We ran r2SCAN on Cd2 Mg2 S3 Se1 (P4/mmm) and found that its K0 is 79 GPa.
When the (110) surface of MnCoPtGa (F-43m) (8.4 Å film) is calculated with rev-vdW-DF2, the WF is 4.97 eV.
We ran PBEsol on C2 In1 Nb4 Ni1 (P-6m2) and found that its softest optical mode frequency at q = 0 (negative if unstable) is 57.08 cm⁻¹.
We ran MACE-MPA-0 (machine-learned potential) on Ge1 V5 (Cmmm) and found that its softest optical mode frequency at q = 0 (negative if unstable) is 118.7 cm⁻¹.
We ran r2SCAN on Sr substituting for Ca in Ca6Sn2NS (Fm-3m) (1 in 18) and found that its substitutional energy is 0.25 eV.
When Ge1 Sc2 Te4 (P-1) is calculated with r2SCAN, the formation energy per atom is -1.01 eV/atom.
We ran PBEsol on Cu2 Ga7 Sr3 (C2/m) and found that its density of states within about 0.4 eV of the Fermi energy is 0.382 states/eV per atom.
When a (010) thin film of Ag1 In5 La6 (approx. thickness: 8 Å, orientation: {110} (parent cubic basis), substitution: Sn for outermost In) is calculated with rMS-RPBEl, the density of states within about 0.2 eV of the Fermi energy is 1.146 states/eV per atom.
We ran PBEsol on an Au3 Bi1 Mg2(101) slab (P4/mmm) (15.8 Å slab) and found that its density of states within about 0.2 eV of the Fermi energy is 0.372 states/eV per atom.
When a Rb-for-Na substitution (site 1 of 2) in Cl6 K1 Na2 Sb1 (R3) (1 of 8 replaced) is calculated with HSE06, the substitutional energy is -0.09 eV.
We ran r2SCAN on C15 ScNi2 and found that its unit-cell edge length a is 6.854 Å. When it is measured, a = 6.926 Å (C15 Cu2Mg type).
When Ag1 H4 K3 (Imm2) is calculated with PET-MAD-S 1.6 (machine-learned potential), the volume is 19.2 Å^3/atom.
When a C3 Hf1 Nb2(10-10) slab (P-3m1) (5.5 Å slab) is calculated with LDA (remark: doubtful: it includes the strain energy of another functional's geometry), the surface formation energy is 4.15 J/m^2.
We ran HSE06 on Hf2Zr3Rh3 (Immm) (remark: doubtful: it includes the strain energy of another functional's geometry) and found that its formation energy per atom is -0.67 eV/atom.
We ran BEEF-vdW on an As2 Ga1 Ni7(100) slab (I4/mmm) (7.2 Å slab) (remark: doubtful: the cells may differ in a second way, such as a distortion that only some of them made, so their differences needn't come from the stated change) and found that its density of states within about 0.2 eV of the Fermi energy is 0.885 states/eV per atom.
When the (100) surface of CaBe2N2 (I4/mcm) (8.3 Å film) is calculated with r2SCAN+D4, the electron affinity is 2.68 eV.
When a neutral Ag antisite on the Mg site in Ag3 Ca4 Mg1 (P4/mmm) (supercell size: 32 atoms) is calculated with r2SCAN, the density of states within about 0.4 eV of the Fermi energy is 0.689 states/eV per atom.
We ran PBEsol on a C-for-N substitution (site 4 of 6) in Hf1 Mo1 N6 Zr4 (P3m1) (1 of 24 replaced) and found that its substitutional energy is 2.12 eV.
When Br6 Hf1 V1 (P-31m) is calculated with CAM-B3LYP, the calculated largest energy gap near the Fermi level is 5.410 eV, the calculated electronic gap between occupied and empty levels is 5.410 eV and the max. atomic spin moment ms is 2.615 μ_B.
We ran r2SCAN+D3(BJ)-ATM+SOC on a B1 Bi1 S4 Sr1(001) slab (C2/m) (14.6 Å slab) and found that its electron affinity is 4.07 eV.
We ran PBEsol on a Co5 Ni1 Pt6(001) slab (Immm) (11.3 Å slab) and found that its density of states within about 0.2 eV of the Fermi energy is 1.312 states/eV per atom, its spin polarisation near the Fermi level is -61.17 % and its max. atomic spin moment ms is 2.031 μ_B.
We ran r2SCAN on a Ba2 Pt1 Si1(010) slab (Amm2) (7.5 Å slab) and found that its WF is 3.05 eV.
We ran HSE06 on the (001) surface of HfNbAg (P4/nmm) (9.6 Å film) and found that its density of states within about 0.2 eV of the Fermi energy is 1.179 states/eV per atom.
We ran r2SCAN on a C1 O1 Ti2(110) slab (I4_1/amd) (9.0 Å slab) and found that its surface formation energy is 2.82 J/m^2.